First-principles data

Formula & Symmetry & Case & Theory & Remark & Result \\
\hline
InGaZnO$_4$ in a low-density amorphous state at 5.53 g/cm³ & - & O atom (bonded to 3 In and 1 Ga at 2.05 to 2.21 Å), defect-free quenched configuration #2 & LAK on r2SCAN geometries & such values missed their lab check; a learned potential made the glass & ¹⁷O quadrupolar coupling constant C_Q -1.88 MHz \\
amorphous In-Zn mixed oxide with a molar In-to-Zn ratio of 5:1 & - & O atom (bonded to 3 In and 1 Zn; 3.53 Å from the defect) at interstitial H (charge +1; as a hydroxyl; nearest metals Zn at 2.6 Å, In at 2.7 Å, Zn at 2.8 Å, In at 2.9 Å and In at 3.2 Å) & HSE06 on r2SCAN geometries & such values missed their lab check; a learned potential made the glass & ¹⁷O quadrupolar coupling constant C_Q 5.31 MHz \\
amorphous In-Zn mixed oxide with a molar In-to-Zn ratio of 1:3 & - & Zn atom (bonded to 4 O; 3.48 Å from the defect) at interstitial H (charge -1; as H on metal; nearest metals Zn at 1.7 Å, Zn at 1.7 Å, In at 2.6 Å, Zn at 2.8 Å and Zn at 3.0 Å) & HSE06 on r2SCAN geometries & such values missed their lab check; a learned potential made the glass; usually not the lowest form at this charge; includes a lasting rearrangement of the glass & ⁶⁷Zn quadrupolar coupling constant C_Q 14.9 MHz \\
gaseous SnH(OMe)3 & - & name: hydridotrimethoxotin & ωB97M-V without VV10//ωB97X-D3(BJ) & - & μ$_{tot}$ 1.02 D \\
antiferrodistortive strontium titanate & - & vacancy–vacancy defect pair (VTi–VO), charge -1, spin 1/2, on the O site with 4 Sr and 2 Ti at a mean 2.49 Å, about C1 symmetry, nucleus: Sr with 12 O at 2.64 to 3.02 Å, 3.02 Å from the atom with the most spin & r2SCAN on HSE06 geometries & this charge is never the stable one; some of the distortion may be the host's own & ⁸⁷Sr quadrupole coupling e²Qq/h 26.1 MHz; Voronoi atomic spin population ρ 0.000 electrons \\
amorphous Al$_2$O$_3$ surface with an OH density of 7.2 nm⁻² & - & reaction O-H* + AlMe3 → O-AlMe2* + CH4 (AlMe3 = trimethylaluminium) at a full inhibitor layer of bis(dimethylamino)dimethylsilane (bound by SiMe2(NMe2)2 + H* → SiC4H12N* + C2H7N; 1.8 per nm²), 1.11 nm² supercell, gas pressure 10 Pa & transition-state theory on ωB97M-V//r2SCAN+rVV10 & not checked against measurements; one patch of a glass that a learned potential made; the slab has a lower form; with estimated vibrations & lg(r$_{net}$ / s⁻¹) per site, competing pathways excluded, T = 150 °C -0.8; lg(r$_{net}$ / s⁻¹) per site, competing pathways excluded, T = 250 °C 1.7; lg(r$_{net}$ / s⁻¹) per site, competing pathways excluded, T = 350 °C 1.5 \\
monoclinic HZO & P2$_1$, no. 4 & P incorporated on the Hf sublattice (PHf), atomically ordered alloy & r2SCAN with HSE06 band edges & the host's gap may be too narrow; this method missed its lab check & (-/+) defect level above the top of the valence band 3.28 eV; (-/+) defect level below the bottom of the conduction band 2.43 eV \\
quartz (silica) & P3$_2$21, no. 154 & Cr incorporated on the Si sublattice (CrSi), charge -1, spin 3/2, about C2 symmetry, nucleus: O with 2 Si at 1.61 to 1.63 Å, 4.4 Å from the atom with the most spin, mean of 2 alike & r2SCAN on HSE06 geometries & - & eQV_zz/h at the ¹⁷O nucleus -4.76 MHz; Voronoi atomic spin population ρ 0.002 electrons \\
Ni(111) with adsorbed SiCl$_3$CH$_3$ & - & - & detailed balance with unit sticking on r2SCAN+rVV10//rev-vdW-DF2 & the same calculation in rev-vdW-DF2 missed its lab check on binding energies & base-10 logarithm of the desorption rate constant in s⁻¹ at 200 °C 10.0; base-10 logarithm of the desorption rate constant in s⁻¹ at 300 °C 10.9; base-10 logarithm of the desorption rate constant in s⁻¹ at 400 °C 11.6 \\
amorphous In-Ga-Zn oxide (In:Ga:Zn = 1:3:2) & - & O atom (neighbours Zn at 1.99 Å (which has 5 O), Zn at 2.00 Å (4 O), Zn at 2.05 Å (4 O), In at 2.19 Å (5 O); 3.87 Å from the defect) at an O vacancy holding one H (charge 0; as H on metal; the missing O was bonded to 1 In and 3 Ga; nearest metals Ga at 1.7 Å, In at 2.2 Å, Ga at 2.3 Å, Ga at 2.4 Å and Ga at 3.0 Å) & r2SCAN meta-GGA & not checked against measurements; a learned potential made the glass; this form is never the stable one in HSE06 & contact hyperfine parameter for O-17 -25.8 MHz; ¹⁷O hyperfine tensor eigenvalue closest to zero -18.2 MHz; intermediate-magnitude ¹⁷O A-tensor principal component -18.2 MHz; principal ¹⁷O HFCC (largest in magnitude) -41.0 MHz \\
clean GaN(10$\bar{1}$0) slab & - & Cl atom (bonded to Ga of the surface) of reacted BCl3 (split into BCl2 (on N) and Cl (on Ga)), 1.01 nm⁻² coverage & r2SCAN+rVV10 & other products may be lower & adsorbate–surface Cl–Ga bond length 2.18 Å; height relative to the topmost heavy atom of the surface before adsorption 2.2 Å \\
reaction CCHCHCHCCHC* + O* → CCHCCHCHCC* + OH* on the Ru(10$\bar{1}$1) surface & - & - & rev-vdW-DF2 & - & C-H separation at the saddle point for the dissociating bond 1.42 Å; forming H-O bond distance at the TS 1.28 Å; ν$_{imag}$ of the transition state (magnitude, slab frozen) 1589 cm^-1; net Bader charge of the adsorbate at the transition state -2.14 e; ΔZPE‡ (forward) -0.15 eV \\